Computed values

Task: estimate the GGA-PBEsol result for Fe2Pd2Ni3 (C2/m, #12) (+1.6% (001) biaxial strain, out-of-plane dimension fixed).
Answer: mean distance to the nearest neighbour 2.525 Å, shortest distance from Fe to its first shell of neighbours 2.507 Å and longest distance from Fe to its first shell of neighbours 2.712 Å

Q: What does r²SCAN give for Cd6SnS3Se4 (Cm) (+2% biaxial strain in the (001) plane, other dimensions held)?
A: The mean distance to the nearest neighbour is 2.787 Å, the shortest distance from Se to its first shell of neighbours is 2.773 Å and the longest distance from Se to its first shell of neighbours is 3.042 Å.

Task: estimate the r²SCAN result for hexagonal yttrium disilicide (+2.25% [1-100]/[11-20] shear strain).
Answer: mean distance to the nearest neighbour 2.587 Å, shortest distance from Y to its first shell of neighbours 3.059 Å and longest distance from Y to its first shell of neighbours 3.110 Å

Task: estimate the r²SCAN result for Cu3Ga (Fm-3m, #225) (keeping the Co3Ga lattice).
Answer: mean distance to the nearest neighbour 2.457 Å and mean distance from the Cu site to its 8 nearest neighbours 2.457 Å

Q: What does r²SCAN give for Hg3ZnSe4 (Amm2, #38) (+1.5% (100) biaxial strain, out-of-plane dimension fixed)?
A: The mean distance to the nearest neighbour is 2.596 Å, the shortest distance from Hg to its first shell of neighbours is 2.667 Å and the longest distance from Hg to its first shell of neighbours is 2.720 Å.

Task: estimate the GGA-PBEsol result for LiFeSn2O6 (R3) (spins 120° spiral).
Answer: mean distance to the nearest neighbour 1.980 Å

Q: What does r²SCAN give for Hf5Te4 (I4/m, #87) (+4.5% [001]/[100] shear strain)?
A: The mean distance to the nearest neighbour is 2.903 Å, the shortest distance from Hf to its first shell of neighbours is 2.878 Å and the longest distance from Hf to its first shell of neighbours is 3.786 Å.

Q: What does rVV10 give for Ti2ZrMoS8 (P2/m, #10) (keeping the Ti2ZrMoSe8 lattice)?
A: The mean distance to the nearest neighbour is 2.496 Å and the mean distance from the S site to its 3 nearest neighbours is 2.515 Å.

Task: estimate the GGA-PBEsol result for RuAg2Cu3 (P3m1, #156) (+2.4% (0001) biaxial strain, out-of-plane dimension fixed).
Answer: mean distance to the nearest neighbour 2.622 Å, shortest distance from Ag to its first shell of neighbours 2.738 Å and longest distance from Ag to its first shell of neighbours 2.869 Å

Q: What does GGA-PBEsol give for Co2NiAl (Fm-3m, #225) ([111] axis strained by +1.6%, remaining dimensions unchanged)?
A: The mean distance to the nearest neighbour is 2.422 Å, the shortest distance from Co to its first shell of neighbours is 2.422 Å and the longest distance from Co to its first shell of neighbours is 2.457 Å.

Q: What does r²SCAN give for SrCu2O2 (I41/amd, #141) (+3% (100) biaxial strain, out-of-plane dimension fixed)?
A: The mean distance to the nearest neighbour is 1.995 Å, the shortest distance from O to its first shell of neighbours is 1.854 Å and the longest distance from O to its first shell of neighbours is 1.863 Å.

Task: estimate the HSE result for strontium squarate (I41/amd, #141) (keeping the CaC4O4 lattice).
Answer: mean distance to the nearest neighbour 1.361 Å and mean distance from the Sr site to its 4 nearest neighbours 2.374 Å

Task: estimate the GGA-PBEsol result for Li2V2Se3S (P3m1, #156) (keeping the Li2Nb2Se3S lattice).
Answer: mean distance to the nearest neighbour 2.528 Å and mean distance from the V site to its 6 nearest neighbours 2.496 Å

Task: estimate the r²SCAN result for MoW5Ir4Ni2 (Cm, #8) (+2.4% (001) biaxial strain, out-of-plane dimension fixed).
Answer: mean distance to the nearest neighbour 2.728 Å, shortest distance from Ni to its first shell of neighbours 2.675 Å and longest distance from Ni to its first shell of neighbours 2.820 Å

Q: What does rev-vdW-DF2 give for LiH2I (P21/m, #11) (remark: doubtful)?
A: The mean distance to the nearest neighbour is 1.800 Å, the lattice constant c is 9.480 Å and the mean distance from the Li site to its 2 nearest neighbours is 2.823 Å.

Task: estimate the r²SCAN result for CaFeSi2 (Cmcm) (on the lattice of CaFeGe2).
Answer: mean distance to the nearest neighbour 2.594 Å and mean distance from the Si site to its first shell of neighbours 2.448 Å